{"compound": "amorphous phase of InGaZnO4 (3 K/ps quench)", "system": "O atom (bonded to 1 In, 1 Ga and 1 Zn; 2.89 Å from the defect) at an O vacancy (charge +2; the missing O was bonded to 1 In, 1 Ga and 2 Zn; nearest metals Zn at 2.2 Å, In at 2.5 Å, Ga at 2.7 Å, Zn at 3.0 Å and In at 3.5 Å)", "method": "LAK on r2SCAN geometries", "remark": "such values missed their lab check; a learned potential made the glass; includes a lasting rearrangement of the glass; the sign means little, as η is near 1", "¹⁷O NMR quadrupolar coupling parameter C_Q [MHz]": 4.81}